Simulation summary

Crystal & Space group & Theory & V/N [A^3/atom] \\
\hline
Nb$_2$N$_3$ & R-3c & r2SCAN & 12 \\
Na$_3$AsS$_4$ & Pmn2$_1$ & r2SCAN & 27 \\
CdGa$_2$I$_2$Br$_6$ & P-3 & r2SCAN & 44 \\
Na3Mg2TaO6 & C2/m & r2SCAN & 11 \\